Calculated properties

formula  space group  case  theory  remark  result
aqueous conversion of [Ce(SO4)(H2O)7]²⁺ (tricapped trigonal prismatic, singlet, ligand bound by 2 sulfuryl O) to [Ce(SO4)(H2O)7]²⁺ (square antiprismatic, singlet, ligand bound by 1 sulfuryl O)  -  ligand, in any protonation state: sulfate  ωB97M-V/SMD//B3LYP-D4 with 12 explicit outer waters and a learned potential's vibrations  not checked against measurements; unsure by about 10 kJ/mol  standard-state Gibbs free energy change (25 °C) 5.0 kJ mol⁻¹
alpha-Al2O3  R-3c  Cd on Al's site, charge +1, spin 1, about C3 symmetry, nucleus: Al with 6 O at 1.84 to 2.01 Å, 2.01 Å from the atom with the most spin  r2SCAN on HSE06 geometries  -  ²⁷Al quadrupolar coupling constant 4.43 MHz; site spin magnetisation (Voronoi-cell integration) -0.006 electrons
amorphous HfO2 on amorphous InGaZnO4  -  interstitial H (charge +1; 3.3 Å into the amorphous HfO2 from the interface; nearest its centre are H at 0.0 Å, O at 1.0 Å and O at 2.2 Å) in a stack  PBEsol on HSE06 geometries  atoms' shifts narrowly missed their lab check; one small model of the interface  mean initial-state Hf 4f core-electron binding energy shift (ΔCEBE) induced by the defect on 2 atoms lying 3.3 Å from its centre 0.12 eV
CH3NH2(ads) → CH3(ads) + NH2(ads) on mixed-terminated (Al/Ru) RuAl(110)  -  -  harmonic transition-state theory on optB88-vdW//rev-vdW-DF2  the same calculation in rev-vdW-DF2 missed its lab check on barriers  log10 of the forward rate constant in s⁻¹ at 200 °C -8.1; log10 of the forward rate constant in s⁻¹ at 300 °C -4.4; log10 of the forward rate constant in s⁻¹ at 400 °C -1.8; log10 of the reverse reaction rate per site in s⁻¹ at unit coverages and 300 °C -5.9; log10 of the reaction probability per incident gas molecule at 300 °C -10.8
ordered In0.25Al0.75As  P-43m, cubic  N at an interstitial site (N_i), ordered alloy  r²SCAN  this charge state isn't settled  QTAIM charge of the N atom with the defect in the +1 charge state -1.72 e
amorphous oxide of Ga and Zn in the atomic ratio 1:5  -  O atom (bonded to 4 Zn; 3.25 Å from the defect) at an O vacancy (charge 0; the missing O was bonded to 1 Ga and 3 Zn; nearest metals Ga at 1.5 Å, Zn at 1.6 Å, Zn at 2.7 Å, Zn at 2.8 Å and Zn at 3.1 Å)  r²SCAN  such values missed their lab check; a learned potential made the glass  ¹⁷O quadrupole coupling C_Q (eQV_zz/h) 1.02 MHz; EFG asymmetry parameter η 0.50
α-quartz SiO2  P3221  C on Si's site next to interstitial K, charge 0, spin 1/2, about C1 symmetry, nucleus: O with 1 C at 1.31 Å and 1 Si at 1.62 Å, 1.31 Å from the atom with the most spin  HSE06  -  oxygen-17 hyperfine interaction tensor eigenvalue closest to zero -58.0 MHz; principal component of A(¹⁷O) with the second-largest magnitude -58.8 MHz; principal component of A(¹⁷O) with the largest absolute value -105 MHz; core correction A1c to the ¹⁷O Fermi-contact hyperfine coupling 9.88 MHz
bixbyite Sc2O3  -  N dopant on an O site (NO), net magnetization 1 μB (q = +2), 0 μB (q = +1)  HSE06 + one-dimensional multiphonon theory  other routes probably dominate; such values missed their lab check badly, and real capture can be far faster  direct multiphonon-emission cross section for conduction-band electron capture at 300 K, q = +2 1.4e-24 cm²; direct multiphonon-emission cross section for conduction-band electron capture at 450 K, q = +2 1.1e-23 cm²; direct multiphonon electron capture coefficient at 300 K for the defect in charge state +2 1.5e-17 cm³/s
HCHO* → CH2* + O* on Mo(110) precovered with 1.8 CH2CHCHCH2/nm²  -  simulation cell of 1.12 nm² in the surface plane  harmonic transition-state theory on rev-vdW-DF2  this method missed its lab check on clean surfaces' barriers; the layer has a lower arrangement that the search missed  log10 of the forward rate constant in s⁻¹ at 200 °C 8.9; log10 of the forward rate constant in s⁻¹ at 300 °C 9.7; log10 of the forward rate constant in s⁻¹ at 400 °C 10.2; log10 of the reverse reaction rate per site in s⁻¹ at unit coverages and 300 °C -5.4
the reaction SiH3CH3* → CH3* + SiH3* on Ni-terminated δ-Ni2Si(100) (axes b < a < c) precovered with 2.9 CH2CHCH2 per nm²  -  1.05 nm² cell  harmonic transition-state theory on RPBE//rev-vdW-DF2  the layer rearranges into a higher form than its reference, and a lower one may exist; the barrier may be too high, as the path starts above the reactants' lowest state; an earlier saddle may be higher  log10 of the forward rate constant in s⁻¹ at 200 °C -4.4; log10 of the forward rate constant in s⁻¹ at 300 °C -1.5; log10 of the forward rate constant in s⁻¹ at 400 °C 0.6; log10 of the reverse reaction rate per site in s⁻¹ at unit coverages and 300 °C 4.4
O3 adsorbed on the clean GaSb(110) surface  -  molecular adsorbate, areal density 0.63 nm⁻²  r2SCAN+rVV10  this method missed its lab check; at best metastable, as a reacted form is lower in r2SCAN+rVV10; a bond of the surface opens  electronic adsorption energy ΔE_ads, exothermic negative -2.59 eV
bilayer of GaSe-type GaInSe2 (Se-Ga-In-Se from the bottom) on SnSe2 midway between AbC AccA and AbC BaaB stacking  -  stacking listed bottom to top, anions in uppercase, layers strained to a common in-plane lattice constant  optB86b-vdW  not checked against measurements; sensitive to the choice of valence shells  energy relative to AbC AccA stacking 19.55 meV per unit cell; interlayer gap Δz between the interfacial atomic planes 3.207 Å
Co interstitial in a-SrTiO3  -  charge state 0, ground-state site in each structural model, averaged over models  r²SCAN  a learned potential made the glass  net atomic charge of Co from Bader analysis 0.54 e; net spin moment 1 Bohr magnetons
amorphous oxide of In and Ga in the atomic ratio 1:2  -  Ga atom (bonded to 4 O at 1.81 to 1.90 Å) (the higher in coupling of 2 such), pristine structure from quench run 6  LAK on r2SCAN geometries  such values missed their lab check; a learned potential made the glass  ⁷¹Ga quadrupole coupling constant (C_Q) -15.0 MHz
SiH2I2 adsorbed on Co/Si-terminated CoSi(100) precovered with 1.9 (EtCp) per nm²  -  1.56 nm² cell  r2SCAN+rVV10//rev-vdW-DF2  the same calculation in rev-vdW-DF2 missed its lab check on clean surfaces; it may split as it lands; the slab's lower magnetic state isn't used  adsorbate binding energy (negative = attractive) -2.55 eV
otherwise H-passivated Ge(001)-2×1 surface  -  reaction H2O(g) → OH* + H* (dissociative adsorption; OH goes to the Sn atom and H to the Ge atom) at the two atoms of one dimer (bare Ge and bare Sn), 2.56 nm² slab cell  transition-state theory on HSE06-D3(BJ)//r2SCAN+rVV10  r2SCAN+rVV10 missed its lab check on barriers  log10 of the reaction rate per free site in s⁻¹ from the gas at 1 Torr and 300 °C -2.0; log10 of the reaction rate per free site in s⁻¹ from the gas at 1 Torr and 400 °C -1.3; log10 of the reaction rate per free site in s⁻¹ from the gas at 1 Torr and 500 °C -0.8; log10 of the rate coefficient in s⁻¹ for crossing the barrier out of the adsorbed state at 300 °C 3.7; log10 of the rate coefficient in s⁻¹ for crossing the barrier out of the adsorbed state at 400 °C 4.9; log10 of the rate coefficient in s⁻¹ for crossing the barrier out of the adsorbed state at 500 °C 5.8
TiO2(110) (rutile, chlorinated, terminal Cl: 2.6 nm⁻², bridging Cl: 2.6 nm⁻²)  -  etch step *TiCl + *O + HF(g) + H2O(g) → *TiCl-F + *O-H + H2O(g) (HF splitting its H-F bond over TiCl and O, with H2O as the proton's relay), lateral cell area of 1.15 nm²  rev-vdW-DF2//r2SCAN+rVV10  not checked against measurements; includes the strain of a crowded layer; other bonds change too; sensitive to the slab's thickness  ΔE_rxn (separated reactants → separated products) -1.10 eV
SiBrCl2 adsorbed at the Si-terminated ZrSi2(021) surface, indexed with c < a < b  -  -  RPBE//rev-vdW-DF2  the same calculation in rev-vdW-DF2 missed its lab check  formation energy relative to HCl(g), SiH4(g), HBr(g) and H2(g) -2.36 eV
thermally driven ALD of NiSi by alternating exposure of the mixed nickel/silicon-terminated NiSi(111) surface to (cyclopentadienyl)nitrosylnickel and then SiH2Cl2  -  doses: 10 Pa for 2 s then 100 Pa for 10 s, with 5 s purges  a mean-field microkinetic model on r2SCAN+rVV10//rev-vdW-DF2 (worse than guessing on published processes)  this model missed its lab check; the model has no sink for the precursor's carbon, so any that stays limits growth; some by-products' volatility is assumed; saturation is unsure, as dense layers rebuild the surface; no growth of NiSi, with solid C favoured; that may be false, as this functional puts deposition too far uphill  net Ni GPC at 200 °C 0.00 atoms/nm²; net Si GPC at 200 °C 0.00 atoms/nm²
NiCl2(10-14) surface  -  reaction Ni* + 2 Cl* + Hacnac(g) → Ni vacancy + NiCl(acnac)(g) + HCl(g) (acnac = 4-iminopent-2-en-2-olate) at a top Ni atom (originally bonded to 5 Cl), lateral cell area of 1.44 nm²  HSE06-D3(BJ)//r2SCAN+rVV10  r2SCAN+rVV10 missed its lab check on which materials etch; another spin state is close in energy  overall reaction energy per atom removed 2.95 eV
Ta3N5 in non-crystalline form  -  reaction Ta-N + HCl → Ta-Cl + H-N of one molecule with one Ta-N bond, one bond chosen for a low-lying TS, d(Ta–N) = 1.89 Å, ∠Ta–N–Ta = 93° and 172° from this bond, 5 N on the attacked Ta, 3 Ta on the leaving N  r2SCAN+rVV10  this method missed its lab check on reaction energies; a learned potential made the glass; other bonds change too; the search is unsure in glasses with a metal; the molecule splits at another bond first; the attacked bond doesn't fully break  reaction energy ΔE referenced to the isolated molecule and the bare glass, negative if favorable 0.11 eV
the aqueous half-reaction [Ce(C10H12N2O8)(H2O)2] + e⁻ ⇌ [Ce(C10H12N2O8)(H2O)2]⁻  -  ligand, in any protonation state: ethylenediaminetetraacetate  PBE0-D3(BJ)/SMD//B3LYP-D4 with no outer waters and a literature proton hydration energy  the same calculation in ωB97M-V/SMD missed its lab check; the method's mean absolute error on like measurements is 0.38 V  E° vs SHE 0.95 V
heavily manganese-doped SiGe (F-43m, 1.5×10²¹ dopant atoms/cm³ on 6.25% of the germanium sites)  -  atomically ordered alloy, neutral dopants on a regular lattice, r2SCAN cell of the dopant-free crystal  r²SCAN  not checked against measurements  average relative change in lattice parameter for an unconstrained cell 0.088 %; fractional lattice constant change divided by dopant number density 0.60 Å3; calculated bandgap variation arising from impurity-induced lattice strain alone 0.004 eV
individual Au adatom on Ti(0001) at +1.5% (tensile) in-plane biaxial strain  -  -  RPBE  the same calculation in r2SCAN+rVV10 missed its lab check on metal adatoms  adsorption energy referenced to the isolated gas-phase atom (negative if bound) -3.641 eV